First-principles data

- Al3Ru8Ti5 (space group #10), Cd incorporated on the Al sublattice (CdAl) (site 2 of 2), 1 in 6: r²SCAN near-Fermi-level density of states (DOS, window half-width ≈ 0.4 eV) 0.446 states/eV per atom